We ran r2SCAN on Sc3NiRu2 (space group Cmmm) and found that its wavelength (dip in reflectance) is 440 nm and its reflectance (dip in reflectance) is 38 %.
We ran r2SCAN on tetragonal TiCuAs2 (space group P4/nmm, #129) and found that its wavelength (dip in reflectance) is 440 nm and its reflectance (dip in reflectance) is 51 %.
When tetragonal ScZr2ZnN (space group P4/mmm, #123) is calculated with r2SCAN, the wavelength (dip in reflectance) is 670 nm and the reflectance (dip in reflectance) is 48 %.
We ran r2SCAN on monoclinic Ag5F6 (space group C2/m, #12) and found that its wavelength (dip in reflectance) is 650 nm and its reflectance (dip in reflectance) is 5 %.